First-principles data

We ran r2SCAN on PtZr₄Si₄ (space group Amm2) and found that its compression modulus is 163 GPa. We ran r²SCAN+U on elpasolite FeKCs₂F₆ and found that its compression modulus is 40 GPa. We ran r2SCAN on FeMn₃BaF₁₁ (space group R3) (remark: the magnetic order is undecided) and found that its largest atomic magnetic moment is 4.14 μB, its saturation magnetic polarisation Js is 0.52 T and its energy of the lowest non-ferromagnetic order relative to the ferromagnetic state is -24 meV per magnetic atom. We ran r2SCAN on the Mg₁₉SiN₁₀S₂ (10-11) surface (space group P6₃/mmc) (remark: may be polar) and found that its surface formation energy is 1.40 J/m².